compound & symmetry & system & functional & result \\
\hline
AlF$_6$Na$_3$ & P2$_1$/c, no. 14 & - & DFT-r2SCAN & rms displacement along one axis at 0 K (Na) 0.066 Å; rms displacement along one axis at 0 K (Al) 0.046 Å; rms displacement along one axis at 0 K (F) 0.065 Å \\
CHKN$_4$O & P2$_1$/c, no. 14 & - & r2SCAN and r2SCAN+rVV10 & highest polar longitudinal frequency 2928 cm-1 \\
FeIn$_2$Se$_4$ & I$\bar{4}$2m, no. 121 & at 300 K & r2SCAN+rVV10 & lattice thermal conductivity 5.3 W/(m K); isotopically pure lattice thermal conductivity 5.4 W/(m K); lattice thermal conductivity in 100 nm grains 3.0 W/(m K); lattice thermal diffusivity 3.6 mm²/s; isochoric heat capacity 1.45 MJ/(m³ K); heat capacity weighted anharmonic linewidth percent of frequency 1.1 \\
Co$_2$Ge$_4$Y$_3$ & C2/m, no. 12 & - & DFT-r2SCAN & rms displacement at 298 K (Y, a) 0.077 Å; rms displacement at 298 K (Y, b) 0.079 Å; rms displacement at 298 K (Y, c) 0.073 Å; rms displacement at 298 K (Co, a) 0.083 Å; rms displacement at 298 K (Co, b) 0.072 Å; rms displacement at 298 K (Co, c) 0.079 Å \\